formula & space group & method & ΔE$_{f}$ [eV atom⁻¹] \\
\hline
AuAsS & Cm & r2SCAN+D3(BJ) & 0.05 \\
WRu$_{2}$Ag & Ama2, no. 40 & OFR2 & 0.32 \\